First-principles data

CGeSiSn [R3m] by RPA@r²SCAN -> formation energy 0.31 eV/atom
ordered AuGaS$_{1.5}$Se$_{0.5}$ [R3m] by r²SCAN+D3(BJ) -> formation energy -0.21 eV/atom
CuGa$_2$Ta [P4/mmm] by DFT (PBEsol) -> formation energy -0.21 eV/atom
N$_3$NbTaV [Cm] by DFT-LDA (remark: doubtful: it includes the strain energy of another functional's geometry) -> formation energy -1.49 eV/atom
ordered Hg$_{0.5}$Zn$_{0.5}$S$_{0.25}$Te$_{0.5}$Se$_{0.25}$ [Pm] by r²SCAN+SOC -> formation energy -0.44 eV/atom
Zn6HgS6Se [R3m] by WC -> formation energy -0.70 eV/atom
CrMo$_2$Pt$_6$Zn$_3$ [Cmmm] by DFT (PBEsol) (remark: not the ground state) -> formation energy -0.42 eV/atom
MoNbTi [Imma] by SevenNet-0 (machine-learned potential) -> formation energy 0.01 eV/atom
TaNb2Pt3 [P4/mmm] by DFT (r2SCAN) -> formation energy -0.70 eV/atom
TiNb3C2N2 [I4/mmm] by RPA@r²SCAN -> formation energy -1.01 eV/atom
Br$_6$CsTlZr [R3] by rVV10 -> formation energy -1.72 eV/atom
BaBiCuSe$_3$ [P2$_1$/m] by DFT (r2SCAN) -> formation energy -1.03 eV/atom